1. monoclinic Nb₃W₄Mo₄ (100) surface (C2/m), film thickness 14.3 Å: r²SCAN+D3(BJ) DOS within ~0.2 eV of E_F 0.555 states/eV per atom
2. NiCuAl2 (P4/mmm): DFT (r2SCAN) DOS within ~0.2 eV of E_F 0.225 states/eV per atom, average v_F 9.313 10⁵ m/s